Within PBEsol, Ta3HfBe8 (Fmmm) is found to have a cell volume per atom of 11.6 Å3/atom.

Ag5Se2Cl (C2/m) was studied in HSE06, where its cell volume per atom equals 22.7 Å3/atom.

AgCu3Pt4Sb8 (P-3m1) was studied in r²SCAN, where its cell volume per atom equals 20.9 Å3/atom.

Within r²SCAN, TaLaMg2O6 (R-3) (P = 7.5 GPa) is found to have a cell volume per atom of 12.3 Å3/atom.